DFT results

Within scalar-relativistic r²SCAN, a pair of neutral H and Cd atoms in vacuum (ΔE = E_pair − ΣE_atom, lowest electronic state identified) (remark: not checked against measurements) is found to have an interaction energy ΔE_int at 1.2 Å of 2.187 eV, an interaction energy ΔE_int at 1.3 Å of 0.775 eV, an interaction energy ΔE_int at 1.4 Å of -0.100 eV and an interaction energy ΔE_int at 1.5 Å of -0.614 eV. Within scalar-relativistic Hartree-Fock, a pair of neutral K and La atoms in vacuum (ΔE = E_pair − ΣE_atom, lowest electronic state identified) (remark: not checked against measurements) is found to have an interaction energy ΔE_int at 0.6 Å of 1034.4 eV, an interaction energy ΔE_int at 0.7 Å of 624.8 eV, an interaction energy ΔE_int at 0.8 Å of 405.9 eV, an interaction energy ΔE_int at 0.9 Å of 277.1 eV, an interaction energy ΔE_int at 1 Å of 192.9 eV and an interaction energy ΔE_int at 1.1 Å of 133.8 eV. Within scalar-relativistic CCSD(T), an isolated pair of neutral Mn and Te atoms (lowest electronic state found, relative to the separate atoms) (remark: not checked against measurements) is found to have an interaction energy ΔE_int at 0.3 Å of 8219.9 eV, an interaction energy ΔE_int at 0.35 Å of 5555.3 eV, an interaction energy ΔE_int at 0.4 Å of 3898.3 eV, an interaction energy ΔE_int at 0.45 Å of 2821.8 eV, an interaction energy ΔE_int at 0.5 Å of 2051.8 eV and an interaction energy ΔE_int at 0.6 Å of 1103.2 eV. a pair of neutral N and Os atoms in vacuum (ΔE = E_pair − ΣE_atom, lowest electronic state identified) was studied in scalar-relativistic LDA (remark: not checked against measurements), where its interaction energy ΔE_int at 0.5 Å equals 790.1 eV, its interaction energy ΔE_int at 0.6 Å equals 431.8 eV and its interaction energy ΔE_int at 0.7 Å equals 237.4 eV. a pair of neutral Kr and Ba atoms in vacuum (ΔE = E_pair − ΣE_atom, lowest electronic state identified) was studied in scalar-relativistic r²SCAN (remark: not checked against measurements), where its interaction energy ΔE_int at 2.4 Å equals 2.558 eV, its interaction energy ΔE_int at 2.6 Å equals 1.304 eV, its interaction energy ΔE_int at 2.8 Å equals 0.678 eV, its interaction energy ΔE_int at 3 Å equals 0.376 eV, its interaction energy ΔE_int at 3.25 Å equals 0.209 eV and its interaction energy ΔE_int at 3.5 Å equals 0.138 eV. Within scalar-relativistic MP2, the Ar + Ar system (two neutral atoms in free space) (ΔE = E_pair − ΣE_atom, lowest electronic state identified) (remark: the same calculation in r2SCAN missed its lab check on noble gases' repulsion below 80 eV) is found to have an interaction energy ΔE_int at 0.15 Å of 11301.1 eV, an interaction energy ΔE_int at 0.2 Å of 6496.1 eV, an interaction energy ΔE_int at 0.25 Å of 4148.0 eV, an interaction energy ΔE_int at 0.35 Å of 1977.6 eV, an interaction energy ΔE_int at 0.4 Å of 1405.6 eV and an interaction energy ΔE_int at 0.45 Å of 1032.8 eV. Within scalar-relativistic LDA, an isolated pair of neutral Ne and Rb atoms (lowest electronic state found, relative to the separate atoms) (remark: not checked against measurements) is found to have an interaction energy ΔE_int at 3 Å of -0.010 eV. Within scalar-relativistic LDA, an isolated pair of neutral Cr and Te atoms (lowest electronic state found, relative to the separate atoms) (remark: not checked against measurements) is found to have an interaction energy ΔE_int at 2.2 Å of -2.968 eV. an isolated pair of neutral Fe and Rh atoms (lowest electronic state found, relative to the separate atoms) was studied in scalar-relativistic PBE0 (remark: not checked against measurements), where its interaction energy ΔE_int at 0.25 Å equals 11817.4 eV, its interaction energy ΔE_int at 0.3 Å equals 7573.9 eV, its interaction energy ΔE_int at 0.35 Å equals 5083.2 eV, its interaction energy ΔE_int at 0.4 Å equals 3532.6 eV, its interaction energy ΔE_int at 0.45 Å equals 2522.5 eV and its interaction energy ΔE_int at 0.5 Å equals 1851.8 eV. an isolated pair of neutral As and Os atoms (lowest electronic state found, relative to the separate atoms) was studied in scalar-relativistic LDA (remark: not checked against measurements), where its interaction energy ΔE_int at 0.35 Å equals 8590.7 eV, its interaction energy ΔE_int at 0.4 Å equals 5859.9 eV, its interaction energy ΔE_int at 0.45 Å equals 4128.8 eV, its interaction energy ΔE_int at 0.5 Å equals 2959.4 eV, its interaction energy ΔE_int at 0.6 Å equals 1543.7 eV and its interaction energy ΔE_int at 0.7 Å equals 852.1 eV. a pair of neutral Ca and Co atoms in vacuum (ΔE = E_pair − ΣE_atom, lowest electronic state identified) was studied in scalar-relativistic ωB97M-V (remark: not checked against measurements), where its interaction energy ΔE_int at 0.2 Å equals 10131.5 eV, its interaction energy ΔE_int at 0.25 Å equals 6269.3 eV, its interaction energy ΔE_int at 0.3 Å equals 4024.8 eV, its interaction energy ΔE_int at 0.35 Å equals 2696.6 eV, its interaction energy ΔE_int at 0.4 Å equals 1888.0 eV and its interaction energy ΔE_int at 0.45 Å equals 1375.1 eV. Within scalar-relativistic ωB97M-V, a pair of neutral Mg and Rb atoms in vacuum (ΔE = E_pair − ΣE_atom, lowest electronic state identified) (remark: not checked against measurements) is found to have an interaction energy ΔE_int at 3 Å of 0.504 eV, an interaction energy ΔE_int at 3.25 Å of 0.223 eV and an interaction energy ΔE_int at 3.5 Å of 0.070 eV. a pair of neutral O and S atoms in vacuum (ΔE = E_pair − ΣE_atom, lowest electronic state identified) was studied in scalar-relativistic LDA (remark: not checked against measurements), where its interaction energy ΔE_int at 0.1 Å equals 9584.3 eV, its interaction energy ΔE_int at 0.125 Å equals 6730.4 eV, its interaction energy ΔE_int at 0.15 Å equals 4976.2 eV, its interaction energy ΔE_int at 0.2 Å equals 2979.3 eV, its interaction energy ΔE_int at 0.25 Å equals 1894.8 eV and its interaction energy ΔE_int at 0.3 Å equals 1252.4 eV. Within scalar-relativistic r²SCAN, a pair of neutral Cr and Ag atoms in vacuum (ΔE = E_pair − ΣE_atom, lowest electronic state identified) (remark: not checked against measurements) is found to have an interaction energy ΔE_int at 0.6 Å of 1017.2 eV, an interaction energy ΔE_int at 0.7 Å of 563.7 eV, an interaction energy ΔE_int at 0.8 Å of 328.9 eV, an interaction energy ΔE_int at 0.9 Å of 201.1 eV, an interaction energy ΔE_int at 1 Å of 127.0 eV and an interaction energy ΔE_int at 1.1 Å of 81.97 eV. a pair of neutral Be and As atoms in vacuum (ΔE = E_pair − ΣE_atom, lowest electronic state identified) was studied in scalar-relativistic r²SCAN (remark: not checked against measurements), where its interaction energy ΔE_int at 1.4 Å equals 4.740 eV, its interaction energy ΔE_int at 1.5 Å equals 2.242 eV, its interaction energy ΔE_int at 1.6 Å equals 0.606 eV, its interaction energy ΔE_int at 1.8 Å equals -0.982 eV and its interaction energy ΔE_int at 2 Å equals -1.439 eV. a pair of neutral K and Se atoms in vacuum (ΔE = E_pair − ΣE_atom, lowest electronic state identified) was studied in scalar-relativistic PBE0 (remark: not checked against measurements), where its interaction energy ΔE_int at 1.1 Å equals 78.83 eV, its interaction energy ΔE_int at 1.2 Å equals 51.94 eV, its interaction energy ΔE_int at 1.3 Å equals 34.58 eV, its interaction energy ΔE_int at 1.4 Å equals 23.42 eV, its interaction energy ΔE_int at 1.5 Å equals 16.12 eV and its interaction energy ΔE_int at 1.6 Å equals 11.00 eV. an isolated pair of neutral V and I atoms (lowest electronic state found, relative to the separate atoms) was studied in scalar-relativistic MP2 (remark: not checked against measurements), where its interaction energy ΔE_int at 1.5 Å equals 22.06 eV, its interaction energy ΔE_int at 1.6 Å equals 13.84 eV, its interaction energy ΔE_int at 1.8 Å equals 4.120 eV and its interaction energy ΔE_int at 2 Å equals -0.289 eV. Within scalar-relativistic LDA, a pair of neutral Na and Rb atoms in vacuum (ΔE = E_pair − ΣE_atom, lowest electronic state identified) (remark: not checked against measurements) is found to have an interaction energy ΔE_int at 0.2 Å of 7795.3 eV, an interaction energy ΔE_int at 0.25 Å of 4896.1 eV, an interaction energy ΔE_int at 0.3 Å of 3205.2 eV, an interaction energy ΔE_int at 0.35 Å of 2181.5 eV, an interaction energy ΔE_int at 0.4 Å of 1543.3 eV and an interaction energy ΔE_int at 0.45 Å of 1131.3 eV. Within scalar-relativistic CCSD(T), a pair of neutral He and N atoms in vacuum (ΔE = E_pair − ΣE_atom, lowest electronic state identified) (remark: not checked against measurements) is found to have an interaction energy ΔE_int at 2 Å of 0.267 eV, an interaction energy ΔE_int at 2.2 Å of 0.119 eV, an interaction energy ΔE_int at 2.4 Å of 0.051 eV and an interaction energy ΔE_int at 2.6 Å of 0.020 eV. Within scalar-relativistic PBE0, a pair of neutral Co and La atoms in vacuum (ΔE = E_pair − ΣE_atom, lowest electronic state identified) (remark: not checked against measurements) is found to have an interaction energy ΔE_int at 1.3 Å of 25.72 eV, an interaction energy ΔE_int at 1.4 Å of 13.64 eV, an interaction energy ΔE_int at 1.5 Å of 6.257 eV, an interaction energy ΔE_int at 1.6 Å of 1.875 eV, an interaction energy ΔE_int at 1.8 Å of -1.814 eV and an interaction energy ΔE_int at 2 Å of -2.336 eV. the Li + Li system (two neutral atoms in free space) (ΔE = E_pair − ΣE_atom, lowest electronic state identified) was studied in scalar-relativistic LDA (remark: not checked against measurements), where its interaction energy ΔE_int at 0.6 Å equals 28.51 eV, its interaction energy ΔE_int at 0.7 Å equals 17.87 eV, its interaction energy ΔE_int at 0.8 Å equals 11.76 eV, its interaction energy ΔE_int at 0.9 Å equals 8.188 eV, its interaction energy ΔE_int at 1 Å equals 6.030 eV and its interaction energy ΔE_int at 1.1 Å equals 4.655 eV. Within scalar-relativistic LDA, a pair of neutral Mg and Zn atoms in vacuum (ΔE = E_pair − ΣE_atom, lowest electronic state identified) (remark: not checked against measurements) is found to have an interaction energy ΔE_int at 0.2 Å of 6873.3 eV, an interaction energy ΔE_int at 0.25 Å of 4376.9 eV, an interaction energy ΔE_int at 0.3 Å of 2861.2 eV, an interaction energy ΔE_int at 0.35 Å of 1934.2 eV, an interaction energy ΔE_int at 0.4 Å of 1350.0 eV and an interaction energy ΔE_int at 0.45 Å of 968.0 eV. Within scalar-relativistic CCSD(T), an isolated pair of neutral Ti and Ir atoms (lowest electronic state found, relative to the separate atoms) (remark: not checked against measurements) is found to have an interaction energy ΔE_int at 0.4 Å of 4341.6 eV, an interaction energy ΔE_int at 0.45 Å of 3041.8 eV, an interaction energy ΔE_int at 0.5 Å of 2189.6 eV, an interaction energy ΔE_int at 0.6 Å of 1205.6 eV, an interaction energy ΔE_int at 0.7 Å of 678.7 eV and an interaction energy ΔE_int at 0.8 Å of 385.8 eV. Within scalar-relativistic ωB97M-V, an isolated pair of neutral Xe and Cs atoms (lowest electronic state found, relative to the separate atoms) (remark: not checked against measurements) is found to have an interaction energy ΔE_int at 0.8 Å of 829.5 eV, an interaction energy ΔE_int at 0.9 Å of 541.7 eV, an interaction energy ΔE_int at 1 Å of 362.2 eV, an interaction energy ΔE_int at 1.1 Å of 251.2 eV, an interaction energy ΔE_int at 1.2 Å of 179.3 eV and an interaction energy ΔE_int at 1.3 Å of 130.6 eV.